Calculated properties

## AgCuCs$_2$O$_2$ (space group Fmmm, #69)
LDA results
electron band mass: 0.39 m₀

## Lu$_2$Y$_2$La$_2$O$_9$ (space group P$\bar{3}$m1, #164), Hf dopant on an Y site (Hf$_{\mathrm{Y}}$), 1-in-6 replacement
HSE06 results
substitution energy: 1.74 eV

## LiCa2RuO6 (space group P21/c), neutral Ca vacancy, 40-atom cell, from the pure elements
LDA results
remark: doubtful: it includes the strain energy of another functional's geometry
E$_f$: 8.85 eV

## In6AlP3As4 (space group Cm), neutral P vacancy (site 2 of 3), 42-atom cell
r2SCAN results
average outward breathing displacement of the defect's nearest neighbours: 0.246 angstrom
maximum host-atom displacement: 0.307 angstrom

## Bi$_2$Na$_5$Cs (space group P3m1, #156), (11$\bar{2}$0) face, 5.4 Å thick
LDA results
computed minimum direct band gap: 0.207 eV

## kesterite ZnCu$_2$GeS$_4$ (space group I$\bar{4}$, #82), Pd dopant on a Zn site (Pd$_{\mathrm{Zn}}$), 1-in-5 replacement
SevenNet-l3i5 (machine-learned potential) results
substitution energy: 1.49 eV

## AuCsClF$_2$ (space group C2/m, #12), (100) face, 9.4 Å thick
PBEsol+D3(BJ) results
EA: 4.85 eV

## VP4 (space group C2/c), (001) surface, 10.8 Å film
LDA results
remark: doubtful: it includes the strain energy of another functional's geometry
surface energy σ: 1.23 J m⁻²

## Al$_6$AgCa (space group P4/mmm, #123)
r2SCAN results
a-axis length: 4.269 angstrom
c-axis lattice parameter: 8.731 angstrom

## Pt$_2$LaGe (space group Pnma, #62), (100) face, 7.6 Å thick
PBEsol results
surface energy σ: 1.47 J m⁻²

## HCoOCl (space group P63mc), (11-20) surface, 4.9 Å film
r²SCAN+rVV10 results
magnetization M: 0.75 μB/atom

## CoTa$_4$P (space group P4/mcc, #124), C dopant on a P site (C$_{\mathrm{P}}$), 1-in-4 replacement
PET-OMat-S (machine-learned potential) results
substitution energy: 2.22 eV

## MnTiBa$_2$Se$_6$ (space group P$\bar{3}$m1, #164)
PET-OMat-S (machine-learned potential) results
volume: 25.8 Å³/atom

## Nb5Mo (space group P4/mmm), (110) surface, 4.6 Å film
SOGGA results
work function Φ: 4.43 eV

## NaH3O2 (space group Pbca), sheet, 2 layers
HISS results
computed minimum direct band gap: 6.554 eV

## BaGaAlTe4 (space group P4/nbm)
LDA results
reciprocal of the direction-averaged inverse hole effective mass: 0.602 m₀